- rhombohedral La6IrO12 (R-3): r²SCAN+D3(BJ)-ATM largest spin moment on one atom 1.397 μB